adsorbed HI + adsorbed F → adsorbed HF + adsorbed I over W(110)
functional: harmonic transition-state theory on r²SCAN+rVV10//rev-vdW-DF2
remark: the same calculation in rev-vdW-DF2 missed its lab check on barriers
log10 k_fwd (s⁻¹ per site, unit coverages) at 200 °C: 11.8
log10 k_fwd (s⁻¹ per site, unit coverages) at 300 °C: 12.0
log10 k_fwd (s⁻¹ per site, unit coverages) at 400 °C: 12.1
log10(k_rev/s⁻¹) at 300 °C, per site at unit coverages: 4.4